DFT results

1. Ag-In-La-Bi compound AgIn₂LaBi₂ (space group P3̄m1), using the AgLi₂LaBi₂ cell parameters: WC density of states within about 0.2 eV of the Fermi level 0.570 states/eV per atom
2. RuRh2In3 (space group P4/mmm): vdW-DF2 density of states within about 0.2 eV of the Fermi level 0.355 states/eV per atom
3. Ni-Mg compound Ni₈Mg (space group I4/mmm): SCAN+rVV10 density of states within about 0.2 eV of the Fermi level 0.969 states/eV per atom, spin polarisation near the Fermi level -66.57 %, largest spin moment on one atom 0.645 μB
4. Ru2Co2Cu (space group I4mm): rVV10 density of states within about 0.2 eV of the Fermi level 1.281 states/eV per atom, spin polarisation near the Fermi level 7.06 %, largest spin moment on one atom 0.502 μB
5. chromium silicide (Cr₇Si) (space group Pm3̄): AM05 density of states within about 0.2 eV of the Fermi level 0.919 states/eV per atom
6. O₂PSrW (space group P4/mmm), pressurized to 4 GPa: PBEsol density of states within about 0.2 eV of the Fermi level 0.253 states/eV per atom
7. YCu2Sn2 (space group P4/nmm), +2% biaxial strain in the (001) plane, other dimensions held: HSE12s (remark: doubtful) density of states within about 0.2 eV of the Fermi level 0.270 states/eV per atom
8. Ba-Pd-Ga compound BaPd₂Ga (space group R3̄m): PBEsol density of states within about 0.2 eV of the Fermi level 0.473 states/eV per atom, mean Fermi velocity 5.087 10⁵ m/s